- CaFe3O4 in Pm-3m, No. 221, spins up-up-down: DFT-HSE06 (remark: doubtful) theoretical energy gap 1.63 eV